HSEsol run on tetragonal AgCuB2S4 (I-4) finished: net magnetic moment = 0.0 μB per atom
r²SCAN+rVV10 run on tetragonal K4Cu3Cl8 (I4/mmm) finished: net magnetic moment = 0.0 μB per atom